First-principles data

r2SCAN gives an In atom (bonded to 5 O; 3.79 Å from the defect) at an O vacancy holding two H (charge 0; as two H on metals; the missing O was bonded to 2 In, 1 Ga and 1 Zn; nearest metals Zn at 2.0 Å, Ga at 2.4 Å, In at 2.5 Å, In at 2.5 Å and Ga at 3.3 Å) in amorphous InGaZnO4 of low density (4.75 g/cm³) (remark: not checked against measurements; a learned potential made the glass; with the core hole its sign may differ) an initial-state In 1s binding energy relative to the average for indium in the defect-free film of -0.01 eV and an initial-state In 1s core-level shift (CLS) from the same atom's binding energy in the pristine structure of 0.08 eV. ωB97M-V//r2SCAN+rVV10 predicts that the reaction O-H* + Mo(C6H6)2 → O-Mo(C6H6)(C6H6·H)* at a full inhibitor layer of bis(dimethylamino)dimethylsilane (bound by SiMe2(NMe2)2 + H* → SiC4H12N* + C2H7N; 2.1 per nm²) on a-SiO2 (4.1 OH/nm²) (1.45 nm² supercell) (remark: not checked against measurements; one patch of a glass that a learned potential made; the slab has a lower form) has an activation energy from the adsorbed state of 2.73 eV.